First-principles data

HSE06+D3 gives Rh(CO2)(CO3) in P3 a computed lowest direct bandgap of 2.50 eV and a theoretical density of 3.20 g/cm^3.